First-principles data

1. TbHg (111)/Ga (100): r2SCAN+rVV10 ideal work of separation 2.22 J/m², shortest interatomic distance across the interface 2.90 angstrom, junction contact potential -1.76 eV
2. ZrTe3 (001)/TiPtGe (100): r2SCAN+rVV10 (remark: this method failed a lab check: work of separation) ideal work of separation 1.30 J/m²
3. film of YH2 (111) on Bi2Se3 (0001): r2SCAN+rVV10 with HSE06 band edges (remark: this method failed a lab check: a barrier's change between two metals on one substrate) barrier height ΦBp 1.15 eV
4. Cu15Si4 (110)/CuAu3 (110): r2SCAN+rVV10 ideal work of separation 2.88 J/m², shortest interatomic distance across the interface 2.32 angstrom, junction contact potential -0.269 eV
5. junction between GaAsSb (25% Sb) and Al0.0625Ga0.9375As0.9375Sb0.0625, (001) orientation, at the in-plane lattice constant of GaAs: HSE06 + spin-orbit coupling ΔEc (second layer relative to the first layer) -0.0166 eV, ΔEv (first layer relative to the second layer) 0.301 eV, computed energy gap of the first layer 0.941 eV, computed energy gap of the second layer 1.23 eV
6. AgGaTe2 (103) deposited on BaTiSi3O9 (0001): r2SCAN+rVV10 with HSE06 band edges ΔEv (film relative to the substrate) 3.16 eV, ΔEc (film relative to the substrate) -0.846 eV
7. ZnRh2O4 (100) deposited on LaP (100): r2SCAN+rVV10 with HSE06 band edges ΔEv (film relative to the substrate) -0.896 eV, ΔEc (film relative to the substrate) 1.96 eV
8. Be (0001)/trigonal Si3N4 (10-10): r2SCAN+rVV10 shortest interatomic distance across the interface 1.58 angstrom, interface dipole potential 0.557 eV
9. F-43m ZnS(110) on R-3m NaHoS2(0001), fit 4: r2SCAN+rVV10 with HSE06 band edges (remark: 4f levels left out) ΔEv (film relative to the substrate) -2.55 eV, ΔEc (film relative to the substrate) -2.25 eV
10. Ba3MgNb2O9 (01-11) deposited on WSe2 (0001), lattice match 2: r2SCAN+rVV10 with HSE06 band edges ΔEv (film relative to the substrate) -1.79 eV, ΔEc (film relative to the substrate) 1.05 eV
11. C2/c YNbO4(22-1) on C2/c SrGeO3(10-1): r2SCAN+rVV10 with HSE06 band edges ΔEv (film relative to the substrate) 0.288 eV, ΔEc (film relative to the substrate) 0.203 eV
12. Pt(111) on HfO2(110) (polar orthorhombic hafnia structure): r2SCAN+rVV10 (remark: this method failed a lab check: a work of adhesion's change between two substrates) ideal work of separation 1.69 J/m², adhesion energy Wad (capped at twice the metal's surface energy) 1.69 J/m², wetting angle θ 101 °